DFT results

PET-OMat-S (machine-learned potential) gives Co3Ir4V (I4/mmm) a B0 of 237 GPa.

MACE-MPA-0 (machine-learned potential) gives AlRhPtRu (F-43m) a heat of formation of -0.27 eV per atom.